| Formula | Space group | System | Functional | Remark | Computed bandgap energy [eV] |
|---|---|---|---|---|---|
| FrLuS2 (francium lutetium sulfide) | P6_3/mmc | - | HSE | - | 2.98 |
| RbBrF6 | R-3m | (10-10)-plane biaxial strain: +3% | WC | - | 3.67 |
| Cu2MgGeS2Te2 | Fmm2 | on the lattice of Cu2CdGeS2Te2 | GGA-PBEsol | doubtful: the gap is so narrow that the bands may be crossed or inverted | 0.13 |
| CsGeTlCl6 | P312 | - | r2SCAN+SOC | - | 1.84 |